Computed values

F on the O site adjacent to P on the Si site in zircon-type ZrSiO₄ (charge 0) was studied in r²SCAN (remark: such values missed their lab check, which had only other elements), where its initial-state Zr 3d binding-energy shift from the perfect crystal (one atom 2.8 Å from the defect's centre) equals 0.12 eV, its initial-state Zr 3d binding-energy shift from the perfect crystal (one atom 3.5 Å from the defect's centre) equals 0.06 eV and its initial-state Zr 3d binding-energy shift from the perfect crystal (one atom 5.8 Å from the defect's centre) equals -0.29 eV. B on the Si site adjacent to Ti on the Hf site in zircon-type hafnium silicate (charge 0, spin 1/2, about Cs symmetry, nucleus: Ti with 8 O at 1.98 to 2.28 Å, part of the defect, 2.03 Å from the atom with the most spin) was studied in r2SCAN on HSE06 geometries (remark: a lower, rearranged state exists), where its net spin on the atom (in its Voronoi cell) equals -0.038 electrons. Si–H bond cleavage in SiH₂(OH)-H by H2O in aqueous solution (3 further explicit waters, in pure water, associative path) was studied in r2SCAN-D4/SMD//B3LYP-D4 (remark: this method missed its lab check), where its Gibbs energy of the reactant complex relative to the separated reactants (25 °C) equals 7.6 kJ/mol, its Gibbs energy of the intermediate relative to the separated reactants (adduct, 25 °C) equals 79.5 kJ/mol, its Gibbs energy of the second transition state relative to the separated reactants (Si-H breaks and H transfer, 25 °C) equals 81.3 kJ/mol and its Gibbs energy of the product complex relative to the separated reactants (25 °C) equals -77.8 kJ/mol. Within r²SCAN, a Ga atom (with a share of the trapped electrons; neighbours O at 1.91, 1.95 and 1.97 Å; nearest metal Ga at 2.50 Å; 1.67 Å from the defect) at an O vacancy holding one H (charge -1; as H on metal; the missing O was bonded to 3 Ga; nearest metals Ga at 1.7 Å, Ga at 1.9 Å, Ga at 2.1 Å, Ga at 3.1 Å and Ga at 3.3 Å) in amorphous Ga2O3 (remark: such values missed their lab check; a learned potential made the glass; metals trap two of the electrons; includes a lasting rearrangement of the glass) is found to have a quadrupole coupling C_Q of ⁷¹Ga of -26.8 MHz and a field-gradient asymmetry η of 0.56. the reaction ZrCpCl3* + SiCl3* → ZrCpCl2* + SiCl4* on Si-terminated ZrSi2(021) (axes c < a < b) was studied in optB88-vdW//rev-vdW-DF2 (remark: this method puts whole depositions too far uphill), where its reaction energy (each species adsorbed separately) equals 0.68 eV. Within rev-vdW-DF2, CH₂NCCH on the (101) face of Al/Cu-terminated θ-CuAl₂ (remark: this method missed its lab check on binding energies) is found to have a harmonic free energy of adsorption at 10 Pa (200 °C) of -1.17 eV, a harmonic free energy of adsorption at 10 Pa (300 °C) of -0.88 eV and a harmonic free energy of adsorption at 10 Pa (400 °C) of -0.59 eV. polar orthorhombic (Pca21) HfO2 with La on 6.25% of the cation sites and V on 6.25% of the cation sites (stress-free, one quasi-random Hf28La2V2O64 cell) was studied in PBEsol (remark: not checked against measurements; uncertain, as one strain is very soft), where its Hill bulk modulus equals 185 GPa and its Hill shear modulus equals 84 GPa. the reaction CH3CH2CH2CH* → CH3CH2CH2C* + H* on Rh(100) was studied in r2SCAN+rVV10//rev-vdW-DF2 (remark: not checked against measurements), where its reaction energy (each species adsorbed separately) equals -0.87 eV. Within r²SCAN, Hf on the Al site adjacent to O on the N site in AlN (aluminum nitride) (charge -2, atom: O with 3 Al at 1.78 to 1.99 Å, 1 Hf at 2.09 Å and 1 N at 2.31 Å, part of the defect) is found to have a Bader charge of O (ground state) of -1.68 e. Within r²SCAN, an O atom (bonded to 2 In and 1 Ga; 3.03 Å from the defect) at an O vacancy (charge +2; the missing O was bonded to 4 In; nearest metals In at 2.4 Å, In at 2.4 Å, In at 2.6 Å, In at 2.7 Å and Ga at 3.3 Å) in amorphous In-Ga-Zn oxide (In:Ga:Zn = 3:2:1) (remark: not checked against measurements; a learned potential made the glass; includes a lasting rearrangement of the glass; without the cell's charged background, about 0.2 eV higher per unit of positive charge; with the core hole its sign may differ) is found to have an initial-state O 1s binding-energy shift (relative to its element's mean in the defect-free film) of -0.05 eV and an initial-state O 1s binding-energy shift (relative to the same atom without the defect) of 0.20 eV. the third transition state in the aqueous cleavage of the Sc-O bond of ScF2(H2O)-OSc(OH)2(H2O) (a cluster model of Sc2O3) by H3PO4 (3 further explicit waters, etchant at 1 mol/L, a path on which the metal first binds the new group; at this point: Sc-O breaks) was studied in ωB97M-V/SMD//B3LYP-D4, where its Sc-O Wiberg bond order (bond to the leaving group) equals 0.07, its intrinsic atomic orbital charge on the central Sc equals 1.43 e and its intrinsic atomic orbital charge on the leaving O equals -0.69 e. a bilayer of BiTeCl (Te-Bi-Cl from the bottom) on BiTeCl (Cl-Bi-Te from the bottom) in AcB CaB stacking (sites lettered from the bottom, anions in capitals) was studied in rev-vdW-DF2 (remark: not checked against measurements), where its valence band maximum relative to the vacuum above equals -6.598 eV and its conduction band minimum relative to the vacuum above equals -5.316 eV. Cr diffusing interstitially in VN (vanadium nitride) [P6̄m2] was studied in RPBE on r2SCAN geometries (remark: not checked against measurements), where its migration barrier (along [001]) equals 1.15 eV, its upper bound on the migration barrier (in all three dimensions) equals 1.71 eV and its solution energy at the highest saddle (against bulk Cr) equals 9.46 eV. Within PBEsol, the band of the bend of OH bonded to Ga and In (the lower in wavenumber of 2 such; one mode per cell) at the reacting site before the step O-H* + O-SiMe2(NMe2)* → (O)2SiMe2* + HNMe2 (earlier: SiMe2(NMe2)2 binds at O-H and loses NMe2 as HNMe2) on amorphous InGaZnO₄ surface with 6.9 OH groups per nm² (1.2 nm² cell) (remark: not checked against measurements; one small patch, and a learned potential made the glass) is found to have an infrared intensity (per cell, field normal to the surface) of 9.1 km/mol. Ba on the Ga site in Ga₇AlAs₈ [F4̄3m] (an ordered alloy, on the 24g site with 4 As neighbours at a mean 2.46 Å) was studied in DD-RSH-CAM, where its distance from the Ba atom to its nearest neighbour, As (charge +1) equals 2.90 Å, its displacement of the Ba atom from the lattice site (charge +1) equals 1.16 Å, its distance from the Ba atom to its nearest neighbour, As (charge 0) equals 2.93 Å, its displacement of the Ba atom from the lattice site (charge 0) equals 1.00 Å, its distance from the Ba atom to its nearest neighbour, As (charge -1) equals 2.94 Å and its displacement of the Ba atom from the lattice site (charge -1) equals 0.94 Å. Within PBEsol, adsorbed atomic N on the (110) surface of W (tungsten) [Im3̄m] (unreconstructed, with the step along [1-11], on the vicinal (5 4 -1) surface with terraces 11.6 Å wide, one N per 8.2 Å of step, with N at the step, bonded to 2 W of the step's edge and 1 W of the terrace) is found to have a height above the unrelaxed step edge of 1.00 Å, an offset from the unrelaxed step edge towards the lower terrace of -0.84 Å and a shortest N-W distance of 1.98 Å. the second intermediate in the aqueous cleavage of the Si-C bond of SiF3-C6H5 (a cluster model of a low-k film, as made or after a plasma) by OH⁻ (3 further explicit waters, etchant at 1 mol/L, associative path; at this point: adduct) was studied in ωB97M-V/SMD//B3LYP-D4, where its Si-C Wiberg bond order (bond to the leaving group) equals 0.67, its intrinsic atomic orbital charge on the central Si equals 1.85 e and its intrinsic atomic orbital charge on the leaving C equals -0.40 e. Within optB88-vdW//rev-vdW-DF2, SiHCl₃* → SiCl₃* + H* on I-precovered, Si-terminated NbSi₂(101̄2) (5.2 I/nm²) (1.53 nm² cell) (remark: the same calculation in rev-vdW-DF2 missed its lab check on clean surfaces' barriers; the clean surface's value is doubtful; it binds differently on the clean surface) is found to have an energy of the transition state less that on the clean surface, both relative to the gas of 0.60 eV. Within PBE0-D3(BJ)//ωB97X-D3(BJ), the gas-phase protolysis WH2(CH3)4 + H2 → WH3(CH3)3 + CH4 (remark: the same calculation in ωB97M-V missed its lab check on transition metals' reaction enthalpies) is found to have a reaction enthalpy at 298 K of -76.1 kJ/mol. Ti(C₆H₆)₂/C54-TiSi₂(111) (Si termination, N(CH₃)₂ precoverage 3.9 nm⁻²) (1.82 nm² cell) was studied in rev-vdW-DF2, where its longest Ti-C bond length within the adsorbate equals 2.25 Å and its C-C bond length within the adsorbate equals 1.43 Å. Within rev-vdW-DF2, an ordered monolayer of the carboxylic acid C8H8O2 (R-COOH → RCOO* + H*, R = benzyl, H* on a surface anion) on bare anatase TiO2(101) (2.58 molecules per nm², 1 per cell) (remark: this kind of calculation missed its lab check; such changes were mostly too negative) is found to have a change in work function on coating (the step in the vacuum level, with no band bending) of -1.29 eV. Within transition-state theory on r2SCAN+rVV10 with PBEsol's prefactor, one Hf adatom at the triangular-microfaceted B step of the Pt(111) surface (remark: this method missed its lab check on barriers; the adatom is metastable, as it's lower once it enters or rearranges the surface; the slab's magnetism may be an artefact) is found to have a rate per path of hopping on the terrace (25 °C) of 2.4e+09 s⁻¹, a rate per path of hopping on the terrace (100 °C) of 9.6e+09 s⁻¹, a rate per path of hopping on the terrace (250 °C) of 4.6e+10 s⁻¹ and a rate per path of hopping on the terrace (400 °C) of 1.1e+11 s⁻¹. Within r²SCAN, an O atom (bonded to 2 In and 2 Zn; 2.98 Å from the defect) at interstitial H (charge -1; as a hydroxyl; nearest metals Zn at 2.4 Å, In at 2.5 Å, Zn at 2.8 Å, Zn at 2.8 Å and Zn at 2.9 Å) in a-In-Zn-O (cation ratio In:Zn = 2:1) (remark: not checked against measurements; a learned potential made the glass; it may ionize in a larger cell; metals trap two of the electrons, and in HSE06 such forms are almost never as stable as charge +1; includes a lasting rearrangement of the glass; without the cell's charged background, about 0.2 eV higher per unit of positive charge; with the core hole its sign may differ) is found to have an initial-state O 1s binding-energy shift (relative to its element's mean in the defect-free film) of -0.21 eV and an initial-state O 1s binding-energy shift (relative to the same atom without the defect) of -0.15 eV. A N interstitial defect in WO₃ (tungsten trioxide) [P2₁/c] was studied in r2SCAN with HSE06 band edges (remark: a lower state may be missing; a charge may not be stable; an unsure finite-size correction; the host's gap is unsure), where its transition level above valence band (+5/+3) equals 1.23 eV and its transition level below conduction band (+5/+3) equals 1.88 eV.